Calculated properties

formula; space group; theory; 11 component of the elastic stiffness tensor in Voigt notation [GPa]; 12 component of the elastic stiffness tensor in Voigt notation [GPa]; 13 component of the elastic stiffness tensor in Voigt notation [GPa]; 22 component of the elastic stiffness tensor in Voigt notation [GPa]; 23 component of the elastic stiffness tensor in Voigt notation [GPa]; 33 component of the elastic stiffness tensor in Voigt notation [GPa]
NbMoPd6; Pmm2; DFT-r2SCAN; 363; 136; 158; 384; 153; 351